First-principles data

HSE06 run on Bi₂TaPO₈ (P2/c) finished: theoretical minimum direct band gap = 5.287 eV